First-principles data

[r2SCAN+rVV10] bare (010) surface of β-Ga2O3, reaction GaCl3(CO)* + 3 H* (on O) → Ga vacancy holding 3 H + GaCl3(CO)(g) at a top Ga atom (originally bonded to 3 O), 1.37 nm² surface cell (remark: not checked against measurements; a state may be metastable; the surface is metastable, as it has a lower form): desorption energy of the etch product = 2.60 eV
[RPBE//r2SCAN+rVV10] fluorinated monoclinic ZrO2(-111), with 18.0 F per nm², reaction ZrCl4* → Zr vacancy + ZrCl4(g) at a top Zr atom (originally bonded to already come out onto the surface, 6.4 Å from its site, and has 6 F), in a rebuilt form of the surface, 1.33 nm² cell (remark: not checked against measurements; a state may be metastable; the surface has many rebuilt forms, and lower ones may exist; the surface is metastable, as it has a lower form): desorption energy of the etch product = 0.01 eV
[r2SCAN+rVV10] fluorine-passivated wurtzite ZnO(10-10) with 11.9 fluorine atoms per nm², reaction Zn(CF3COO)2* → Zn vacancy + Zn(CF3COO)2(g) at a top Zn atom (originally bonded to 4 F and 1 O), 1.34 nm² surface cell (remark: not checked against measurements; the surface is metastable, as it has a lower form): desorption energy of the etch product = 3.63 eV
[rev-vdW-DF2//r2SCAN+rVV10] β-ZrF4(100), reaction ZrH* + 3 F* → Zr vacancy + ZrHF3(g) at a top Zr atom (originally bonded to 6 F), 1.54 nm² cell (remark: not checked against measurements): desorption energy of the etch product = 2.55 eV